orthorhombic gallium aluminum arsenide GaAl5As6 [Pmm2, no. 25], -3% equibiaxial strain in (001) by DFT (PBE) => lattice parameter a 3.935 angstrom, b lattice parameter 11.81 angstrom, cell parameter along the c axis 5.884 angstrom, theoretical density 3.972 g/cm³, average distance from each atom to its closest neighbor 2.456 angstrom, minimum distance from As to its nearest neighbors 2.455 angstrom
rhombohedral Tl3SbTe3 [R3m, no. 160] by DFT (PBEsol) (remark: doubtful) => lattice parameter a 10.20 angstrom, cell parameter along the c axis 7.693 angstrom, minimum distance from Tl to its nearest neighbors 3.282 angstrom, distance from Tl to its farthest first-shell neighbor 3.299 angstrom
monoclinic cadmium mercury sulfide CdHg5S6 [Pm, no. 6], -1.5% equibiaxial strain in (001) by DFT (PBE) => lattice parameter a 7.211 angstrom, b lattice parameter 4.169 angstrom, cell parameter along the c axis 10.49 angstrom, theoretical density 6.886 g/cm³, average distance from each atom to its closest neighbor 2.569 angstrom, minimum distance from Hg to its nearest neighbors 2.574 angstrom
rhombohedral DyCo3B4O12 [R32, no. 155] by PBE+U => lattice parameter a 9.345 angstrom, cell parameter along the c axis 7.318 angstrom